Calculations on the surface reaction Ti(CH₃)Cl₂(ads) → Ti(CH₃)Cl(ads) + Cl(ads) on C49-TiSi₂(021) with Si termination (lattice parameters a < c < b) with rev-vdW-DF2 (remark: this method puts whole depositions too far uphill; the surface itself rearranges) yield a reaction energy with each species adsorbed separately of -0.26 eV.
Calculations on SiHCl₃* dissociation to SiHCl₂* + Cl* on the (111) face of Si-terminated NiSi₂ carrying 1.7 PF₃ per nm² (cell cross-section 1.15 nm^2) with r2SCAN+rVV10//rev-vdW-DF2 (remark: not checked against measurements; an adsorbed state may be short-lived) yield a reaction energy with each species adsorbed separately of -1.20 eV.
With rev-vdW-DF2, we obtain for the surface reaction CH₂C(O)CHC(CH₂)O_ads → CH₂C(O)CHC(CH)O_ads + H_ads on RuAl(110), Al/Ru termination (remark: not checked against measurements) a reaction energy with each species adsorbed separately of -0.18 eV.
With rev-vdW-DF2, we obtain for the reaction Co(tmeda)Cl2* → Co(tmeda)Cl* + Cl* on Co/Si-terminated CoSi2(110) (tmeda: tetramethylethylenediamine) (remark: this method puts whole depositions too far uphill) a reaction energy with each species adsorbed separately of -0.65 eV.
Calculations on the reaction Mo((CH3)3CN)2Cl* + Al(CH3)3Cl* → Mo((CH3)3CN)2(CH3)Cl* + Al(CH3)2Cl* on Mo(110) with RPBE//rev-vdW-DF2 (remark: this method puts whole depositions too far uphill; a pose with a barely broken bond is lower; a ligand is bound by another atom than usual) yield a reaction energy with each species adsorbed separately of -0.10 eV.
With optB88-vdW//rev-vdW-DF2, we obtain for the reaction Hf(CH3)(NH2)Cp2* → Hf(CH3)Cp2* + NH2* on Hf/N-terminated HfN(100) (remark: this method puts whole depositions too far uphill) a reaction energy with each species adsorbed separately of 0.43 eV.
Calculations on HBr* decomposition to Br* + H* on Si-terminated HfSi(210) (axis convention b < c < a) with optB88-vdW//rev-vdW-DF2 (remark: not checked against measurements) yield a reaction energy with each species adsorbed separately of -1.51 eV.
With optB88-vdW//rev-vdW-DF2, we obtain for the reaction HiPr-amd* → iPr-amd* + H* on Al/Cu-terminated η2-CuAl(001) (axes b < c < a) (HiPr-amd: N,N'-diisopropylacetamidine, iPr-amd: N,N'-diisopropylacetamidinate) (remark: not checked against measurements) a reaction energy with each species adsorbed separately of -0.46 eV.
Calculations on the reaction AlH2(EtCp)* → AlH2* + (EtCp)* on Al-terminated Ni2Al3(10-11) with RPBE//rev-vdW-DF2 (remark: this method puts whole depositions too far uphill; an adsorbate's ring lies on the surface, and has nearly left its metal) yield a reaction energy with each species adsorbed separately of -0.83 eV.
With RPBE//rev-vdW-DF2, we obtain for the reaction Ir(CH2CH)(C2H4)(acac)* → Ir(CH2CH)(C2H4)* + acac* on Ir(100) (acac: acetylacetonate) (remark: this method puts whole depositions too far uphill) a reaction energy with each species adsorbed separately of -0.56 eV.
Calculations on *AlClF₂ → *AlClF + *F on NiAl(100) (Al-terminated) with r2SCAN+rVV10//rev-vdW-DF2 (remark: this method puts whole depositions too far uphill) yield a reaction energy with each species adsorbed separately of 0.18 eV.
Calculations on the reaction Si2H6(g) → SiH3* + SiH3* (dissociative adsorption) at two neighbouring top atoms (bare Si and bare Si) on 4H-SiC(0001) that is otherwise covered with H (periodic surface cell, 0.98 nm²) with HSE06-D3(BJ)//r2SCAN+rVV10 (remark: not checked against measurements; its electronic state is in doubt) yield a ΔE_rxn from the separated reactants to the product of -3.32 eV.
With RPBE//r2SCAN+rVV10, we obtain for the reaction O-Zr(NEtMe)3* + H → O-Zr(NEtMe)2(NMeCHMe)* + H2 (hydrogen abstraction by a radical; following O-H* + Zr(NEtMe)4 → O-Zr(NEtMe)3* + HNEtMe; the grafted Zr is bonded to one O and one OH of the surface) on (101)-oriented alpha-cristobalite SiO₂ with a silanol number of 4.9 OH/nm2 (all single silanols) (slab area 1.63 nm² per cell) (remark: not checked against measurements) a final-state energy with the by-product desorbed, referenced to the isolated reactants of -0.98 eV, a reaction energy ΔE from non-interacting reactants to adsorbed products, desorption not included of -0.94 eV and a desorption energy E_des of the gaseous product of -0.04 eV.
With RPBE//r2SCAN+rVV10, we obtain for the reaction B(C2H5)2* → BC2H5* + H* + C2H4(g) (β-hydride elimination; the group's β H atom goes to a surface Ge atom that is three or more bonds from its site) at the two atoms of one dimer (Ge-B(C2H5)2 and Ge-H) on otherwise bare Ge(001)-(2×1) (periodic surface cell, 2.56 nm²) (remark: not checked against measurements) an overall reaction energy, products separated of 2.09 eV.
With RPBE//r2SCAN+rVV10, we obtain for the reaction PH2* + H* → PH* + H2(g) (elimination from an adsorbed fragment; the group's H leaves with the other site's H) at two bonded surface atoms (Ge-PH2 and Ge-H) on otherwise H-terminated Si(110) (slab area 1.25 nm² per cell) (remark: not checked against measurements) a ΔE_rxn,sep at the best site found of 1.28 eV.
Calculations on the elementary step CH₃CH₂I(ad) → CH₂CH₂I(ad) + H(ad) on acac-modified Rh(111) (ligand density 1.9 nm⁻²) (1.57 nm² cell, acac: acetylacetonate) with rev-vdW-DF2 (remark: not checked against measurements; an adsorbed state may be short-lived) yield a reaction energy with each species adsorbed separately of 0.22 eV.
With r2SCAN+rVV10//rev-vdW-DF2, we obtain for the surface step SiCl₂N(C(CH₃)(NCH₃))(CH₃)* → SiClN(C(CH₃)(NCH₃))(CH₃)* + Cl* on the Ni/Si-terminated NiSi(010) surface (axes b < a < c) (remark: not checked against measurements) a reaction energy with each species adsorbed separately of -0.49 eV.
Calculations on the reaction Si2Cl6 → SiCl3* + SiCl3* (dissociative adsorption; SiCl3 = trichlorosilyl) on bare monoclinic-phase HfO₂(1̄11) (slab area 1.31 nm² per cell) with rev-vdW-DF2//r2SCAN+rVV10 (remark: not checked against measurements) yield a ΔE_rxn (separated reactants → product) of 0.25 eV and a ΔE_r (separated reactants → product) at the best site found of -2.70 eV.
With RPBE//rev-vdW-DF2, we obtain for H loss from CH₃CH₂CH₂CH₂* to give CH₃CH₂CH₂CH* and H* on the Si-terminated (210) facet of TiSi (axis convention b < c < a) (remark: not checked against measurements) a reaction energy with each species adsorbed separately of 0.00 eV.
Calculations on the reaction Si-C + HCl → Si-Cl + H-C of one molecule with one Si-C bond in amorphous SiOC (9 at.% C, no H, modeled as Si₄₂C₁₀O₆₄) (on average for 3 bonds taken as representative) with PBE0-D3(BJ) on r2SCAN+rVV10 geometries (remark: the same calculation in r2SCAN+rVV10 missed its lab check on reaction energies; the glass is a bond-switching model) yield an energy of reaction from the separated gas molecule and glass, negative when energetically favored of 1.56 eV.
With optB88-vdW//rev-vdW-DF2, we obtain for the reaction AlHBr* → AlH* + Br* on Al-terminated D023-ZrAl₃(110) (remark: this method puts whole depositions too far uphill) a reaction energy with each species adsorbed separately of -0.05 eV.
With RPBE//rev-vdW-DF2, we obtain for Al(Me-amd)(CH₃) dissociation on Co(0001) (Al(Me-amd)(CH₃)* → Al(CH₃)* + Me-amd*) (Me-amd: N,N'-dimethylacetamidinate) (remark: this method puts whole depositions too far uphill) a reaction energy with each species adsorbed separately of 0.19 eV.
With r2SCAN on r2SCAN+rVV10 geometries, we obtain for the reaction Y-O + NH3 → Y-NH2 + H-O of one molecule with one Y-O bond in amorphous Y2O3 (at one 2.33 Å bond picked for a low product, with the attacked Y bonded to 7 O, and the leaving O to 4 Y at angles of 103°, 132° and 139° to the bond) (remark: the same calculation in r2SCAN+rVV10 missed its lab check on reaction energies; a learned potential made the glass; other bonds change too; the search is unsure in glasses with a metal; includes a lasting rearrangement of the glass) an energy of reaction from the separated gas molecule and glass, negative when energetically favored of -0.32 eV.
With RPBE//rev-vdW-DF2, we obtain for the reaction Al(C2H5)3* + CuI* → Al(C2H5)3I* + Cu* on Al/Cu-terminated θ-CuAl2(101) (remark: this method puts whole depositions too far uphill) a reaction energy with each species adsorbed separately of 0.06 eV.
With RPBE//r2SCAN+rVV10, we obtain for the etch step (*N)(*O)2Si(NH2) + HF(g) + NH3(g) → (*N)(*O)SiF(NH2) + *OH + NH3(g) (HF breaking the Si-O back bond, with NH3 as the proton's relay) on amorphous Si₂N₂O surface with 1.7 NH₂/nm², 3.4 OH/nm² and 3.4 NH/nm² (cleavage of the 1.63 Å bond of the Si initially coordinated by O at 1.63 and 1.64 Å and N at 1.71 and 1.72 Å, cell area 1.18 nm²) (remark: not checked against measurements; its edge-sharing tetrahedra may be unusually reactive; one patch of a glass that a learned potential made; one site of one small amorphous model; the surface is metastable, as it has a lower form) a ΣE(isolated products) − ΣE(isolated reactants) of 0.13 eV and an adsorbed product complex energy with respect to the isolated reactants of -0.27 eV.
With r2SCAN+rVV10, we obtain for the reaction Si-O + H2 → Si-H + H-O of one molecule with one Si-O bond in Zn₂SiO₄ (amorphous) (search over bonds of this kind, lowest result) (remark: this method missed its lab check on reaction energies; a learned potential made the glass; the search is unsure in glasses with a metal; reducing the cations instead may be far more favourable) an energy of reaction from the separated gas molecule and glass, negative when energetically favored of 0.22 eV.
With RPBE//rev-vdW-DF2, we obtain for the reaction AlH(CH3)2* → Al(CH3)2* + H* on Al/Ir-terminated IrAl(110) precovered with 2.9 CH2CHCH2 per nm² (1.02 nm² cell) (remark: this method puts whole depositions too far uphill) a reaction energy with each species adsorbed separately of -0.06 eV.
With r2SCAN+rVV10, we obtain for the etch step (*N)2SiF2 + HF(g) + H2O(g) → (*N)SiF3 + *NH + H2O(g) (HF breaking the Si-N back bond, with H2O as the proton's relay; once the site has reacted with 1 HF) on a-Si₃N₄ surface at coverages of 4.3 nm⁻² for NH₂ and 4.3 nm⁻² for NH (cleavage of the 1.71 Å bond of the Si initially coordinated by F at 1.59 and 1.60 Å and N at 1.71 and 1.73 Å, cell area 1.16 nm²) (remark: not checked against measurements; its edge-sharing tetrahedra may be unusually reactive; one patch of a glass that a learned potential made; one site of one small amorphous model; the surface is metastable, as it has a lower form) a ΣE(isolated products) − ΣE(isolated reactants) of -0.97 eV and an adsorbed product complex energy with respect to the isolated reactants of -1.44 eV.
Calculations on the reaction SiH2Cl* → SiH2* + Cl* (further dissociation; following SiH2Cl2 → SiH2Cl* + Cl*; the grafted Si is bonded to one Al of the surface) on pristine Al(111) surface (periodic surface cell, 1.10 nm²) with r2SCAN+rVV10 (remark: not checked against measurements) yield a ΔE_rxn of 0.13 eV.
Calculations on the reaction La-O + HCl → La-Cl + H-O of one molecule with one La-O bond in La₂O₃ (amorphous) (for cleavage of one 2.33 Å bond selected for a low transition-state energy, where the attacked La has 5 O neighbors and the departing O has 3 La neighbors, with angles of 104° and 141° to the bond at that O) with r2SCAN on r2SCAN+rVV10 geometries (remark: the same calculation in r2SCAN+rVV10 missed its lab check on reaction energies; a learned potential made the glass; other bonds change too; the search is unsure in glasses with a metal; the molecule falls apart with no barrier; the attacked bond doesn't fully break) yield an energy of reaction from the separated gas molecule and glass, negative when energetically favored of -2.55 eV.
With r2SCAN+rVV10//rev-vdW-DF2, we obtain for Si₂H₆* + Cl* → SiH₃SiH₂* + HCl* over Ru(0001) at an Cl precoverage of 5.9 per nm² (cell cross-section 1.02 nm^2) (remark: not checked against measurements; an adsorbate has partly split; it may split as it lands) a reaction energy with each species adsorbed separately of 0.40 eV.
Calculations on the reaction NH2* + H* → NH3(g) (recombinative desorption) at two neighbouring top atoms (Ga-NH2 and Ga-H) on otherwise H-covered Al₀.₅Ga₀.₅N(0001) (one top atom in four left bare, the rest capped with H, 1.02 nm² cell) with HSE06-D3(BJ)//r2SCAN+rVV10 (remark: not checked against measurements; one random arrangement of the alloy; the initial surface has a lower form; the surface rearranged as it relaxed) yield an energy of reaction including desorption of the gaseous product of 3.10 eV and a reaction energy to the bound products, pre-desorption of 1.17 eV.